First-principles data

Within r²SCAN+D4, orthorhombic NbO2I (Pnma) is found to have a smallest eigenvalue of the κL tensor at 300 K (r2SCAN-BTE) of 1.07 W m⁻¹ K⁻¹, a fraction of the phonon thermal conductivity carried by interband tunneling at 300 K (r2SCAN BTE) of 2 %, a mean relative phonon linewidth at 300 K (dispersion-corrected r2SCAN) of 1.6 %, a r2SCAN+rVV10 anisotropy ratio (max/min) of the lattice thermal conductivity at 300 K of 10.8, a mean free path above which phonons carry half of the heat at 300 K (Boltzmann transport, r²SCAN) of 26.9 nm and a κL (avg., isotopically pure, 300 K, r2SCAN-BTE) of 8.02 W m⁻¹ K⁻¹. Within r²SCAN+rVV10, ZnPo (F-43m) is found to have a smallest eigenvalue of the κL tensor at 300 K (r2SCAN-BTE) of 10.64 W m⁻¹ K⁻¹, a mean phonon Γ/ω at 300 K (r2SCAN BTE) of 1.0 %, a lattice thermal conductivity anisotropy ratio κ_max/κ_min at 300 K (BTE, r2SCAN) of 1.00, a mean free path above which phonons carry half of the heat at 300 K (Boltzmann transport, r²SCAN) of 214.0 nm, a κL (avg., isotopically pure, 300 K, r2SCAN-BTE) of 10.80 W m⁻¹ K⁻¹ and a lattice contribution to the thermal conductivity at 300 K, maximized over direction (Boltzmann equation, r2SCAN functional) of 10.64 W m⁻¹ K⁻¹.